Simulation summary

r2SCAN+SOC gives valence-band holes in CuAu-ordered GaSb0.5As0.5 in P-4m2, no. 115 (remark: The undoped crystal's own electrons and holes change the coefficient by 10 μV/K or more up to 10¹⁹ per cm³ at 600 K and up to 10¹⁹ at 900 K, and the second set's often at heavier doping and lower temperature too. Those values, of which some even have their sign reversed, hang on the gap, and on giving electrons and holes the same relaxation time. r2SCAN usually makes a gap too narrow. HSE06 gives these bands a gap of 0.47 eV) a peak relaxation-time-normalized power factor at 300 K of 4.9 ×10¹⁰ W/(m K² s), a peak relaxation-time-normalized power factor at 600 K of 19 ×10¹⁰ W/(m K² s) and a peak relaxation-time-normalized power factor at 900 K of 41 ×10¹⁰ W/(m K² s).